Simulation summary

a 6-atom Sn cluster on bare β-Si3N4(0001) (lowest form found, unreacted with the surface) was studied in rev-vdW-DF2 (remark: the same calculation in r2SCAN+rVV10 missed its lab check; the program warned about an electronic state; the surface is metastable, as it has a lower form), where its binding energy per atom against free atoms (positive if bound) equals 4.42 eV.
a free-standing (001) film of 6 cation layers cut from brookite (Pbca) TiO2 (indexed on a 9.2 × 5.4 × 5.1 Å cell, with 1 × (O replaced by 2 Cl) on each face per 50 Å² cell) was studied in r2SCAN+rVV10 (remark: not checked against measurements), where its mean bond length in cation layer 1 (counted from the surface, mean of both faces) equals 1.903 Å, its mean bond length in cation layer 2 (counted from the surface, mean of both faces) equals 1.935 Å and its mean bond length in cation layer 3 (counted from the surface, mean of both faces) equals 1.943 Å.
Within PBEsol, a single H atom adsorbed on Ir(100) (remark: not checked against measurements) is found to have an adsorption energy from the free atom (negative if bound) of -3.148 eV.
As on N's site next to Ca on Ga's site in wurtzite GaN (P63mc) (in its lowest form at each charge) was studied in r2SCAN (remark: not checked against measurements), where its relaxation volume (charge 0) equals 26.8 Å³, its slope of the formation energy with tensile biaxial strain in the (001) plane (charge 0) equals -687 meV/% and its slope of the formation energy with tensile strain under uniaxial stress along [100] (charge 0) equals -232 meV/%.